Calculated properties

HoY₃Fe₄Ge₈O₂₈ (P1, triclinic) | r2SCAN+U (remark: 4f levels left out) | computed bandgap: 3.0 eV
Cd2Ge2AsP3 (C2), start: r²SCAN | GW (G0W0 from r2SCAN) | computed bandgap: 1.3 eV
Mn3(BO3)2 (Pnnm) | HSE06 hybrid DFT | computed bandgap: 4.2 eV
Sr₁₆Y₇ScTa₈O₄₈ (I4/m, tetragonal) | HSE06 hybrid DFT | computed bandgap: 5.3 eV
Y₂ScN₃ (P3̄m1, trigonal) | DD-RSH-CAM with spin-orbit coupling | computed bandgap: 1.0 eV
ZrAsTe (P4/nmm, tetragonal) | HSE06 hybrid DFT | computed bandgap: 0.0 eV
Pb₂TeCl₂ (P3̄m1, trigonal) | HSE06 hybrid DFT | computed bandgap: 2.0 eV
Sr₄SnN₄ (P1̄, triclinic) | r2SCAN meta-GGA | computed bandgap: 1.1 eV